r2SCAN+rVV10 predicts that cubic Pd(111) on top of cubic AgI(111)A, coincidence cell 3 (remark: this method failed a lab check: work of separation) has a W_sep of 1.02 J/m2. r2SCAN+rVV10 predicts that tetragonal CoPt(001) on top of cubic RuSe2(100) (remark: this method failed a lab check: work of separation) has a W_sep of 2.46 J/m2. r2SCAN+rVV10 gives tetragonal ZnP2(001) on top of orthorhombic LiC(101), coincidence cell 2 a W_sep of 0.629 J/m2, a closest atomic contact across the interface of 2.01 angstrom and an interface dipole (ID) of 1.51 eV. r2SCAN+rVV10 gives cubic ScAs(100) on top of hexagonal WC(10-10) a W_sep of 1.99 J/m2, a closest atomic contact across the interface of 2.02 angstrom and a contact potential difference Φ(film) − Φ(substrate) of -1.13 eV.